Calculated properties

compound; space group; case; method; result
Zn2PdO4; P4122; -; DFT-r2SCAN; formation energy from the elements -1.18 eV per atom
BiInO3; Pna21; -; DFT-HSE06; net magnetization 0.00 μ_B/atom
ordered Mg1.5Zn0.5NF; Imm2; -; r²SCAN+rVV10; bulk modulus B 118 GPa
CaSn; Cmcm; (010) surface plane; DFT-r2SCAN; work function Φ 2.42 eV
CuCrTi2S6; Cm; -; DFT-r2SCAN; "shear modulus G 31 GPa; modulus of elasticity 77 GPa"
Ba3Hf2O7; I4/mmm; -; r²SCAN+rVV10; bulk modulus B 140 GPa
Hf4Ta2C5; C2/m; dilute limit of O doping; DFT-r2SCAN; "ΔH_sol(O on C site) -4.52 eV; enthalpy of solution of O substituting for C at the solubility limit 1.29 eV; change in supercell volume on replacing one carbon atom with oxygen -0.9 Å^3"
Ba16LaCu7TaTe7O48; P2/m; -; r²SCAN+U; "ρ_calc 6.86 g/cm³; signed distance to the hull of all other phases (positive above) 17 meV atom⁻¹"
VMo3O8; P1; -; DFT-r2SCAN; net magnetization 0.00 μ_B/atom
RuIr3Sb3Te2S3; R3; -; r²SCAN+rVV10; net magnetization 0.00 μ_B/atom
Pd4AgHg3; P4/mmm; (201) surface plane; DFT-r2SCAN; specific surface energy 0.98 J m⁻²
Pt2In3; P-3m1; (01-11) surface; DFT-r2SCAN; work function Φ 4.21 eV